gas-phase ligand exchange Sn(N(CH3)2)4 + Zn(C2H5)2 → Sn(N(CH3)2)3(C2H5) + Zn(N(CH3)2)(C2H5)
functional: ωB97M-V//ωB97X-D3(BJ)
remark: not checked against measurements
enthalpy barrier at 298 K with respect to the free reactants on the singlet potential energy surface: -15.8 kJ/mol

gas-phase reaction Ti(CH<sub>3</sub>)Cl<sub>3</sub> + CH<sub>3</sub>OH → Ti(CH<sub>3</sub>O)Cl<sub>3</sub> + CH<sub>4</sub>
functional: PBE0-D3(BJ)//ωB97X-D3(BJ)
remark: the same calculation in ωB97M-V missed its lab check on activation energies
enthalpy barrier at 298 K with respect to the free reactants on the singlet potential energy surface: 24.0 kJ/mol